formula  symmetry  theory  remark  result
CsYSe2  R3m  N12  -  orientationally averaged effective hole mass (harmonic average) 0.530 m_0
trigonal Ba₂Al₂Se₅  P-3m1, trigonal  SCAN  doubtful  orientationally averaged effective hole mass (harmonic average) 0.805 m_0
rhombohedral MgCd₄Se₂Te₃  R3m, rhombohedral  r2SCAN+rVV10  -  orientationally averaged effective hole mass (harmonic average) 0.298 m_0
monoclinic YInSe₃  P2₁/m, monoclinic  SOGGA  -  orientationally averaged effective hole mass (harmonic average) 0.396 m_0
rhombohedral KMg₄Bi₃  R-3m, rhombohedral  mTASK  -  orientationally averaged effective hole mass (harmonic average) 0.299 m_0
orthorhombic Rb₂BeO₂  Ibam, orthorhombic  DFT (r2SCAN)  -  orientationally averaged effective hole mass (harmonic average) 2.682 m_0
orthorhombic Cd₂Cl₃Br  Pmm2, orthorhombic  DFT-LDA  -  orientationally averaged effective hole mass (harmonic average) 2.916 m_0
triclinic Zn₄SeS₃Br₄  P1, triclinic  WC  -  orientationally averaged effective hole mass (harmonic average) 1.002 m_0
LuH2I  R-3m  optPBE-vdW  -  orientationally averaged effective hole mass (harmonic average) 0.452 m_0; VRH shear modulus G 18.95 GPa; Hill-averaged Young's modulus 48.03 GPa; C11 114.9 GPa; C12 32.33 GPa
tetragonal Al₄NPSbAs  I-4, tetragonal  DFT (PBEsol)  -  orientationally averaged effective hole mass (harmonic average) 0.701 m_0; VRH shear modulus G 45.96 GPa; Hill-averaged Young's modulus 117.9 GPa; C11 134.2 GPa; C12 70.21 GPa
orthorhombic K₄Na₃LiS₂Se₂  Fmm2, orthorhombic  DFT (r2SCAN)  doubtful  orientationally averaged effective hole mass (harmonic average) 1.468 m_0
In4GaP3As2  Imm2  WC  doubtful: the gap is so narrow that the bands may be inverted  orientationally averaged effective hole mass (harmonic average) 0.057 m_0
La2TiInO6  R-3  DFT (r2SCAN)  doubtful  orientationally averaged effective hole mass (harmonic average) 5.477 m_0
triclinic LaY₅Sc₂O₁₂  P1, triclinic  DFT-LDA  doubtful  orientationally averaged effective hole mass (harmonic average) 3.159 m_0
InB3N4  Cm  hybrid DFT (HSE06)  doubtful  orientationally averaged effective hole mass (harmonic average) 0.828 m_0
tetragonal Hf₃Pt₃Ge₂C  I-4m2, tetragonal  hybrid DFT (HSE06)  doubtful: the gap is so narrow that the bands may be inverted  orientationally averaged effective hole mass (harmonic average) 0.183 m_0